Simulation summary

- Al3FeN4 (P-42m, tetragonal): DFT (r2SCAN) net moment per magnetic atom with spins free to turn 0.24 μB